| Formula | Theory | Remark | Result |
|---|---|---|---|
| reaction Mo(CO)₆(g) + e⁻ → Mo(CO)₅⁺(g) + CO(g) + 2e⁻ | ωB97M-V//ωB97X-D3(BJ) | not checked against measurements; far from the other functionals | 0 K thermochemical limit for the reaction 9.43 eV |
| gas-phase reaction TiCl3(OiPr) → TiCl2(OiPr) + Cl | a collision-limit estimate on ωB97M(2)//PBE0-D3(BJ) | not checked against measurements | log10 of an upper bound on the high-pressure rate constant in s⁻¹ at 200 °C -26.0; log10 of an upper bound on the high-pressure rate constant in s⁻¹ at 300 °C -18.5; log10 of an upper bound on the high-pressure rate constant in s⁻¹ at 400 °C -13.1 |